{"formula": "freestanding (010)-oriented Hf0.5Zr0.5O2 thin film 6 cation layers thick, cut from the ferroelectric orthorhombic Pca2_1 phase", "case": "[001] polar axis, Hf and Zr on alternating atomic planes, HF adsorbed on both surfaces at 1 per 27 Å² each", "xc": "one-shot HSE06 on r²SCAN+rVV10 orbitals and geometries", "remark": "not checked against measurements; the bare film is only metastable", "energy change from the bare film (per HF taken up, negative if favorable) [eV]": -2.230}